According to LAK on r²SCAN geometries, an H atom (neighbours Zn at 1.65 Å (which has 3 O), Ga at 1.69 Å (4 O); nearest O at 2.44 and 2.52 Å) at interstitial H (charge -1; as H on metal; nearest metals Zn at 1.7 Å, Ga at 1.7 Å, Ga at 2.8 Å, Ga at 3.0 Å and Ga at 3.4 Å) in amorphous gallium-zinc oxide (2:1 Ga:Zn) (remark: such values missed their lab check, which had only other elements; a learned potential made the glass; usually not the lowest form at this charge) has a quadrupole coupling C_Q of ²H of 0.063 MHz and a field-gradient asymmetry η of 0.46. According to HSE06 on r²SCAN geometries, an H atom (of a hydroxyl; nearest O at 0.973 and 1.90 Å; its O has Ga at 2.02 Å (which has 5 O), Ga at 2.03 Å (5 O)) at interstitial H (charge -1; as a hydroxyl; nearest metals Ga at 2.3 Å, Ga at 2.5 Å, Ga at 2.6 Å, Ga at 2.7 Å and Ga at 2.9 Å) in amorphous indium-gallium oxide (1:5 In:Ga) (remark: such values missed their lab check, which had only other elements; a learned potential made the glass; metals trap two of the electrons, and in HSE06 such forms are almost never as stable as charge +1; includes a lasting rearrangement of the glass) has a quadrupole coupling C_Q of ²H of 0.270 MHz and a field-gradient asymmetry η of 0.05. At the DFT-r2SCAN level, an H atom (of a hydroxyl; nearest O at 0.974 and 1.92 Å; its O has In at 2.13 Å (which has 6 O), Ga at 2.20 Å (5 O), In at 2.25 Å (6 O)) at interstitial H (charge +1; as a hydroxyl; nearest metals Ga at 2.2 Å, In at 2.6 Å, In at 2.6 Å, In at 2.7 Å and In at 2.7 Å) in amorphous indium-gallium oxide (3:1 In:Ga) (remark: such values missed their lab check, which had only other elements; a learned potential made the glass) shows a quadrupole coupling C_Q of ²H of 0.265 MHz and a field-gradient asymmetry η of 0.03. At the LAK on r²SCAN geometries level, an H atom (of a hydroxyl; nearest O at 0.986 and 1.72 Å; its O has In at 2.25 Å (which has 3 O), In at 2.27 Å (6 O), In at 2.34 Å (6 O)) at interstitial H (charge -1; as a hydroxyl; nearest metals In at 2.3 Å, Zn at 2.5 Å, In at 2.5 Å, In at 2.7 Å and Zn at 3.0 Å) in amorphous In-Ga-Zn oxide (In:Ga:Zn = 5:1:3) (remark: such values missed their lab check, which had only other elements; a learned potential made the glass; metals trap two of the electrons, and in HSE06 such forms are almost never as stable as charge +1; includes a lasting rearrangement of the glass) shows a quadrupole coupling C_Q of ²H of 0.229 MHz and a field-gradient asymmetry η of 0.05. At the HSE06 on r²SCAN geometries level, an H atom (of a hydroxyl; nearest O at 0.997 and 1.57 Å; its O has Ga at 1.88 Å (which has 4 O), Ga at 1.91 Å (5 O)) at interstitial H (charge +1; as a hydroxyl; nearest metals Ga at 2.5 Å, Ga at 2.6 Å, Ga at 2.6 Å, Ga at 2.7 Å and Ga at 3.3 Å) in amorphous gallium-zinc oxide (5:1 Ga:Zn) (remark: such values missed their lab check, which had only other elements; a learned potential made the glass; includes a lasting rearrangement of the glass) shows a quadrupole coupling C_Q of ²H of 0.194 MHz and a field-gradient asymmetry η of 0.05. According to DFT-r2SCAN, an H atom (neighbours Zn at 1.64 Å (which has 4 O), In at 1.95 Å (5 O); nearest O at 2.60 and 2.64 Å; H at 2.12 Å) at an O vacancy holding two H (charge 0; as two H on metals; the missing O was bonded to 3 In and 1 Zn; nearest metals Zn at 2.3 Å, In at 2.3 Å, In at 2.4 Å, In at 2.5 Å and In at 3.0 Å) in amorphous In-Ga-Zn oxide (In:Ga:Zn = 1:3:6) (remark: such values missed their lab check, which had only other elements; a learned potential made the glass) has a quadrupole coupling C_Q of ²H of 0.053 MHz and a field-gradient asymmetry η of 0.46. At the LAK on r²SCAN geometries level, an H atom (of a hydroxyl; nearest O at 0.975 and 2.15 Å; its O has Ga at 1.86 Å (which has 4 O), Zn at 2.00 Å (4 O)) at interstitial H (charge +1; as a hydroxyl; nearest metals Ga at 2.4 Å, Zn at 2.4 Å, Ga at 2.9 Å, Zn at 3.0 Å and In at 3.3 Å) in amorphous In-Ga-Zn-O (In:Ga:Zn = 2:1:2) (remark: such values missed their lab check, which had only other elements; a learned potential made the glass) shows a quadrupole coupling C_Q of ²H of 0.269 MHz and a field-gradient asymmetry η of 0.07. At the DFT-r2SCAN level, an H atom (of a hydroxyl; nearest O at 0.997 and 1.67 Å; its O has Ga at 1.91 Å (which has 4 O), Ga at 1.94 Å (5 O)) at interstitial H (charge +1; as a hydroxyl; nearest metals Ga at 2.4 Å, Ga at 2.5 Å, Ga at 2.5 Å, Zn at 2.6 Å and In at 3.1 Å) in amorphous In-Ga-Zn oxide (In:Ga:Zn = 1:3:2) (remark: such values missed their lab check, which had only other elements; a learned potential made the glass) shows a quadrupole coupling C_Q of ²H of 0.197 MHz and a field-gradient asymmetry η of 0.07. At the LAK on r²SCAN geometries level, an H atom (neighbours In at 1.92 Å (which has 5 O), In at 1.97 Å (5 O), In at 2.22 Å (5 O); nearest O at 2.66 and 2.71 Å) at interstitial H (charge -1; as H on metal; nearest metals In at 1.9 Å, In at 2.0 Å, In at 2.2 Å, In at 3.0 Å and Zn at 3.3 Å) in amorphous In-Zn oxide (In:Zn = 2:1) (remark: such values missed their lab check, which had only other elements; a learned potential made the glass; usually not the lowest form at this charge; includes a lasting rearrangement of the glass) shows a quadrupole coupling C_Q of ²H of 0.054 MHz and a field-gradient asymmetry η of 0.45. At the DFT-r2SCAN level, an H atom (of a hydroxyl; nearest O at 1.001 and 1.61 Å; its O has Zn at 1.99 Å (which has 4 O), Zn at 2.02 Å (4 O), Zn at 2.02 Å (3 O)) at interstitial H (charge -1; as a hydroxyl; nearest metals Zn at 2.1 Å, Zn at 2.3 Å, Zn at 2.4 Å, In at 2.5 Å and In at 2.7 Å) in amorphous In-Ga-Zn-O (In:Ga:Zn = 2:1:3) (remark: such values missed their lab check, which had only other elements; a learned potential made the glass; the structure isn't a minimum in HSE06; metals trap two of the electrons, and in HSE06 such forms are almost never as stable as charge +1; includes a lasting rearrangement of the glass) shows a quadrupole coupling C_Q of ²H of 0.186 MHz and a field-gradient asymmetry η of 0.04. At the DFT-r2SCAN level, an H atom (of a hydroxyl; nearest O at 1.025 and 1.52 Å; its O has Zn at 1.99 Å (which has 3 O), In at 2.17 Å (6 O), In at 2.30 Å (6 O)) at interstitial H (charge -1; as a hydroxyl; nearest metals Zn at 2.3 Å, Zn at 2.5 Å, In at 2.6 Å, In at 2.6 Å and In at 2.8 Å) in amorphous indium-zinc oxide (1:2 In:Zn) (remark: such values missed their lab check, which had only other elements; a learned potential made the glass; it may ionize in a larger cell; metals trap two of the electrons, and in HSE06 such forms are almost never as stable as charge +1; includes a lasting rearrangement of the glass) shows a quadrupole coupling C_Q of ²H of 0.140 MHz and a field-gradient asymmetry η of 0.02. At the DFT-r2SCAN level, an H atom (of a hydroxyl; nearest O at 1.027 and 1.59 Å; its O has Ga at 1.91 Å (which has 4 O), Zn at 2.03 Å (4 O), Zn at 2.12 Å (4 O)) at interstitial H (charge -1; as a hydroxyl; nearest metals Zn at 2.5 Å, Ga at 2.5 Å, Zn at 2.5 Å, Ga at 2.6 Å and Ga at 3.0 Å) in amorphous gallium-zinc oxide (1:1 Ga:Zn) (remark: such values missed their lab check, which had only other elements; a learned potential made the glass; metals trap two of the electrons; includes a lasting rearrangement of the glass) shows a quadrupole coupling C_Q of ²H of 0.141 MHz and a field-gradient asymmetry η of 0.03. According to HSE06 on r²SCAN geometries, an H atom (neighbours Ga at 1.68 Å (which has 4 O), In at 1.90 Å (5 O); nearest O at 2.30 and 2.40 Å) at interstitial H (charge -1; as H on metal; nearest metals Ga at 1.7 Å, In at 1.9 Å, Ga at 3.0 Å, In at 3.2 Å and In at 3.4 Å) in amorphous indium-gallium oxide (2:1 In:Ga) (remark: such values missed their lab check, which had only other elements; a learned potential made the glass; the structure isn't a minimum in HSE06; usually not the lowest form at this charge) has a quadrupole coupling C_Q of ²H of 0.063 MHz and a field-gradient asymmetry η of 0.40. According to HSE06 on r²SCAN geometries, an H atom (neighbours In at 1.70 Å (which has 4 O), Zn at 1.81 Å (5 O), In at 2.41 Å (4 O); nearest O at 2.17 and 2.50 Å) at an O vacancy with one H 2.3 Å away (charge -1; as H on metal; the missing O was bonded to 3 In and 1 Ga; the metals nearest to the vacant site are Ga at 1.8 Å, In at 2.1 Å, In at 2.3 Å, In at 2.7 Å and Zn at 3.0 Å) in amorphous In-Ga-Zn-O (In:Ga:Zn = 3:1:2) (remark: such values missed their lab check, which had only other elements; a learned potential made the glass; the structure isn't a minimum in HSE06; it may ionize in a larger cell; metals trap two of the electrons, and in HSE06 such forms are almost never as stable as charge +1) has a quadrupole coupling C_Q of ²H of 0.085 MHz and a field-gradient asymmetry η of 0.29. At the HSE06 on r²SCAN geometries level, an H atom (of a hydroxyl; nearest O at 0.973 and 1.93 Å; its O has Ga at 1.92 Å (which has 5 O), Ga at 1.92 Å (5 O)) at an O vacancy holding two H (charge +2; as one H on metal and a hydroxyl; the missing O was bonded to 2 Ga and 1 Zn; nearest metals Ga at 1.8 Å, Ga at 1.9 Å, Zn at 2.6 Å, Ga at 2.9 Å and Ga at 3.7 Å) in amorphous In-Ga-Zn oxide (In:Ga:Zn = 1:4:1) (remark: such values missed their lab check, which had only other elements; a learned potential made the glass) shows a quadrupole coupling C_Q of ²H of 0.263 MHz and a field-gradient asymmetry η of 0.07. At the LAK on r²SCAN geometries level, an H atom (neighbours Zn at 1.58 Å (which has 3 O), Ga at 1.76 Å (4 O); nearest O at 2.35 and 2.44 Å) at an O vacancy with one H 3.7 Å away (charge -1; as H on metal; the missing O was bonded to 1 In, 1 Ga and 2 Zn; the metals nearest to the vacant site are Zn at 1.6 Å, In at 2.0 Å, In at 2.2 Å, Zn at 2.3 Å and Ga at 3.0 Å) in amorphous In-Ga-Zn oxide (In:Ga:Zn = 4:2:3) (remark: such values missed their lab check, which had only other elements; a learned potential made the glass; it may ionize in a larger cell; metals trap two of the electrons, and in HSE06 such forms are almost never as stable as charge +1) shows a quadrupole coupling C_Q of ²H of 0.091 MHz and a field-gradient asymmetry η of 0.20. According to DFT-r2SCAN, an H atom (neighbours Ga at 1.65 Å (which has 5 O), Ga at 1.87 Å (5 O); nearest O at 2.40 and 2.52 Å) at interstitial H (charge -1; as H on metal; nearest metals Ga at 1.7 Å, Ga at 1.9 Å, In at 3.3 Å, Ga at 3.4 Å and Ga at 3.4 Å) in amorphous In-Ga oxide (In:Ga = 1:2) (remark: such values missed their lab check, which had only other elements; a learned potential made the glass; usually not the lowest form at this charge) has a quadrupole coupling C_Q of ²H of 0.060 MHz and a field-gradient asymmetry η of 0.41. According to LAK on r²SCAN geometries, an H atom (neighbours In at 1.80 Å (which has 4 O), Zn at 1.97 Å (4 O); nearest O at 2.50 and 2.63 Å) at an O vacancy holding two H (charge 0; as two H on metals; the missing O was bonded to 1 In, 1 Ga and 2 Zn; nearest metals In at 2.1 Å, Zn at 2.1 Å, Zn at 2.1 Å, Ga at 2.5 Å and Zn at 3.4 Å) in amorphous In-Ga-Zn-O (In:Ga:Zn = 1:1:2) (remark: such values missed their lab check, which had only other elements; a learned potential made the glass) has a quadrupole coupling C_Q of ²H of 0.059 MHz and a field-gradient asymmetry η of 0.07. At the LAK on r²SCAN geometries level, an H atom (neighbours In at 1.87 Å (which has 5 O), In at 2.20 Å (5 O); nearest O at 2.52 and 2.65 Å) at interstitial H (charge -1; as H on metal; nearest metals In at 1.9 Å, In at 2.2 Å, Ga at 2.9 Å, Zn at 2.9 Å and In at 3.1 Å) in amorphous In-Ga-Zn-O (In:Ga:Zn = 10:1:1) (remark: such values missed their lab check, which had only other elements; a learned potential made the glass; usually not the lowest form at this charge) shows a quadrupole coupling C_Q of ²H of 0.031 MHz and a field-gradient asymmetry η of 0.81. According to DFT-r2SCAN, an H atom (of a hydroxyl; nearest O at 1.000 and 1.56 Å; its O has Zn at 2.01 Å (which has 4 O), In at 2.08 Å (5 O), Zn at 2.30 Å (5 O)) at interstitial H (charge -1; as a hydroxyl; nearest metals Zn at 2.5 Å, Zn at 2.6 Å, In at 2.7 Å, In at 2.7 Å and In at 2.8 Å) in amorphous In-Zn oxide (In:Zn = 5:1) (remark: such values missed their lab check, which had only other elements; a learned potential made the glass; it may ionize in a larger cell; metals trap two of the electrons, and in HSE06 such forms are almost never as stable as charge +1) has a quadrupole coupling C_Q of ²H of 0.184 MHz and a field-gradient asymmetry η of 0.05. At the HSE06 on r²SCAN geometries level, an H atom (neighbours In at 1.74 Å (which has 4 O); nearest O at 2.33 and 2.60 Å; H at 1.64 Å) at two interstitial H from a split H2 (charge 0; as one H on metal and a hydroxyl; the metals nearest to either H are In at 1.7 Å, In at 2.7 Å, In at 2.8 Å, In at 2.9 Å and In at 3.2 Å) in a-In2O3 (remark: such values missed their lab check, which had only other elements; a learned potential made the glass; includes a lasting rearrangement of the glass) shows a quadrupole coupling C_Q of ²H of 0.061 MHz and a field-gradient asymmetry η of 0.13. At the HSE06 on r²SCAN geometries level, an H atom (neighbours Zn at 1.62 Å (which has 3 O), In at 1.86 Å (4 O); nearest O at 2.46 and 2.50 Å; H at 2.20 Å) at an O vacancy holding two H (charge 0; as two H on metals; the missing O was bonded to 3 In and 1 Zn; nearest metals Zn at 1.9 Å, In at 2.1 Å, In at 2.2 Å, In at 2.8 Å and In at 3.0 Å) in amorphous indium-zinc oxide (1:1 In:Zn) (remark: such values missed their lab check, which had only other elements; a learned potential made the glass) shows a quadrupole coupling C_Q of ²H of 0.075 MHz and a field-gradient asymmetry η of 0.32. According to LAK on r²SCAN geometries, an H atom (of a hydroxyl; nearest O at 0.994 and 1.78 Å; its O has Zn at 1.98 Å (which has 4 O), Zn at 2.12 Å (4 O), Zn at 2.25 Å (3 O)) at interstitial H (charge -1; as a hydroxyl; nearest metals Zn at 2.5 Å, Zn at 2.5 Å, Zn at 2.8 Å, Zn at 2.9 Å and Ga at 3.0 Å) in amorphous gallium-zinc oxide (1:5 Ga:Zn) (remark: such values missed their lab check, which had only other elements; a learned potential made the glass; metals trap two of the electrons, and in HSE06 such forms are almost never as stable as charge +1; includes a lasting rearrangement of the glass) has a quadrupole coupling C_Q of ²H of 0.211 MHz and a field-gradient asymmetry η of 0.02. At the HSE06 on r²SCAN geometries level, an H atom (neighbours In at 1.98 Å (which has 4 O), In at 2.10 Å (5 O); nearest O at 2.57 and 2.67 Å) at an O vacancy with one H 2.6 Å away (charge -1; as H on metal; the missing O was bonded to 2 In and 1 Zn; the metals nearest to the vacant site are In at 1.5 Å, In at 1.9 Å, Zn at 3.3 Å, Zn at 3.4 Å and Zn at 3.5 Å) in amorphous InGaZnO4 of low density (5.53 g/cm³) (remark: such values missed their lab check, which had only other elements; a learned potential made the glass; the structure isn't a minimum in HSE06; metals trap two of the electrons, and in HSE06 such forms are almost never as stable as charge +1; the sign means little, as η is near 1) shows a quadrupole coupling C_Q of ²H of -0.024 MHz and a field-gradient asymmetry η of 0.97.